Computed values

We ran r²SCAN on Ti4WCo3 [P4/mmm] (remark: metallic, and in good metals electrons carry most of the heat) and found that its bulk over shear modulus is 2.18, its longitudinal sound speed is 5.77 km/s, its transverse sound speed is 3.08 km/s, its mean sound speed is 3.44 km/s, its Debye temperature is 424 K and its minimum lattice thermal conductivity is 1.1 W/(m K).